Compound	Symmetry	Case	Method	Result	lab value
Sc$_{4}$MgHfOs$_{4}$	No. 123	-	r2SCAN meta-GGA	density 10.51 g/cm3; decomposition energy (negative if stable) 13 meV/atom; cohesive energy 6.11 eV/atom; density of states at the Fermi level 0.59 per eV per atom	-
Cu$_{3}$TaTe$_{2}$Se$_{2}$	No. 216	-	HSE06 hybrid DFT	mean atomic volume 25.6 Å³/atom	-
CaScGaO$_{4}$	No. 62	-	HSE06 hybrid DFT	net magnetic moment μ 0.00 μ_B/atom	-
Zn$_{3}$BeSe$_{4}$	No. 215	-	r2SCAN+rVV10	calculated energy band gap 2.49 eV	-
ScAl3N4	R3m	temperature: 300, grain: 20	Boltzmann equation in PET-MAD, on a structure that the potential relaxed and DFT didn't	κ$_{l}$,avg (grain size 20 nm, 300 K, MLIP-BTE) 17.83 W/(m·K)	-
MnCo$_{2}$B$_{4}$	No. 71	-	r2SCAN meta-GGA	K$_{0}$ 266 GPa	-
CdSb$_{2}$Te$_{4}$	No. 166	temperature: 600, bands: hse06, carriers: holes, doping: 19	strained cells' stresses (r2SCAN+rVV10)	P-wave modulus M as provided to AMSET 56 GPa	-
V$_{7}$MnFe$_{16}$Ga$_{4}$Al$_{4}$	No. 139	-	r2SCAN meta-GGA	density 7.76 g/cm3; decomposition energy (negative if stable) 60 meV/atom; cohesive energy 4.42 eV/atom	-
MgAl$_{2}$SiP$_{4}$	No. 31	temperature: 300, grain: 20, mass of: Al, mass: 89.0	Boltzmann equation in the hybrid HSE06, with Al's mass set to 89	relative coherence contribution to the lattice thermal conductivity at 300 K (BTE, HSE06, mass of one element modified) 0.38 %; four-phonon scattering fraction for heat-carrying phonons at 300 K (BTE, HSE06, one element's mass changed) 6.3 %; Λ$_{50}$% of κ$_{L}$ accumulation (300 K, BTE, HSE06, one element's mass changed) 416.2 nm; HSE06 phonon BTE thermal conductivity in the a direction at 300 K with a modified mass for one atomic species 29.44 W/(m·K); κ$_{L}$ along b at 300 K (BTE, HSE06, one element's mass modified) 26.05 W/(m·K); κ$_{lat}$,c (300 K, BTE, HSE06, mass substitution on one element) 26.57 W/(m·K)	-
NaAsSe$_{2}$	No. 9	-	r2SCAN+rVV10	net magnetic moment μ 0.00 μ_B/atom	-
La2Ti3O9	C2/m	-	r2SCANh	mean atomic volume 12.4 Å³/atom	-
Fe$_{3}$CoSi$_{4}$(101) slab	No. 1	-	r2SCAN meta-GGA	surface energy γ 2.13 J/m²	-
Ba$_{3}$FeWMoO$_{9}$	No. 99	-	r2SCAN meta-GGA	mean atomic volume 13.5 Å³/atom	-
ZnSc$_{8}$Hf$_{6}$N$_{15}$(133) slab	No. 12	-	r2SCAN meta-GGA	surface energy γ 1.50 J/m²	-
K$_{8}$Pd$_{6}$Se$_{13}$	No. 166	-	r2SCAN meta-GGA	modulus of elasticity in shear 11 GPa; elastic modulus (E) 30 GPa	-
NOF$_{3}$(201) slab	No. 62	-	r2SCAN+rVV10	surface energy γ 0.08 J/m²	-
Cs8Hf5O2H2F30	P-1	-	r2SCAN+rVV10	density 5.32 g/cm3; decomposition energy (negative if stable) 115 meV/atom; cohesive energy 4.99 eV/atom	-
GaSbO$_{4}$	No. 109	-	r2SCAN meta-GGA	density 6.58 g/cm3; decomposition energy (negative if stable) -102 meV/atom; cohesive energy 4.59 eV/atom	GaSbO4 (tetragonal, P42/mnm): density = 6.57 g/cm³ (powder, from lattice parameters, X-ray density)
Ag$_{5}$InSn(110) slab	No. 15	-	r2SCAN meta-GGA	surface energy γ 0.76 J/m²	-
SrAc$_{2}$H$_{4}$S$_{2}$	No. 139	-	r2SCAN meta-GGA	density 5.86 g/cm3; decomposition energy (negative if stable) 50 meV/atom; cohesive energy 4.10 eV/atom	-
Mg$_{6}$ZnBe$_{5}$Si$_{6}$O$_{24}$	No. 1	-	r2SCAN, at 300 K with vibrations	phonon-corrected volume V at 300 K from the r2SCAN meta-GGA 10.86 Å³/atom	-
K$_{2}$TiC$_{3}$N$_{6}$	No. 167	temperature: 300	Boltzmann equation in PET-MAD, on a structure that the potential relaxed and DFT didn't	mean relative phonon linewidth at 300 K (BTE, machine-learning potential) 11.89 %	-
Si12C13P	I-4	-	r2SCAN meta-GGA	photon-energy span of the optically clear window above the lowest-lying plasmon mode 1.53 eV; width of the spectral range with hyperbolic behavior 0.00 eV; C* 9; CIE 1976 lightness (L*) 45; a* (+ red, − green) -3; b* value -9	-
Nb5C4N	C2/m	-	r2SCAN meta-GGA	K$_{0}$ 307 GPa	-